Computed values

When AgBr2 (space group C2/m) is calculated with HSEsol, the calculated electronic band gap is 2.02 eV. We ran r²SCAN on tetragonal Be3MnKAs3 (space group No. 99) and found that its calculated electronic band gap is 0.17 eV. When monoclinic B4SeS3 (space group No. 6) is calculated with HSE06, the calculated electronic band gap is 2.83 eV. When orthorhombic BiGdSe3 (space group No. 62) is calculated with r2SCAN+rVV10, the calculated electronic band gap is 0.74 eV. We ran HSE06 on RbInS2 (space group I-42d) and found that its calculated electronic band gap is 2.88 eV. When monoclinic FeF2 (space group No. 12) is calculated with HSE06, the calculated electronic band gap is 3.48 eV. When cubic TmNaRb2Cl6 (space group No. 225) is calculated with HSE06 (remark: 4f levels left out), the calculated electronic band gap is 6.57 eV. When cubic IrSb3 (space group No. 204) is calculated with HSE06, the calculated electronic band gap is 0.68 eV. When tetragonal Mg2Cs3Cl7 (space group No. 139) is calculated with HSE06, the calculated electronic band gap is 5.88 eV. We ran r²SCAN on KHgBi (space group P63/mmc) and found that its calculated electronic band gap is 0.00 eV. When Ag2S4O13 (space group C2) is calculated with HSE06, the calculated electronic band gap is 5.01 eV. When rock-salt CsH (space group Fm-3m) is calculated with r²SCAN, the calculated electronic band gap is 2.68 eV. Experiment gives it a band gap of 4.4 eV (at zero pressure).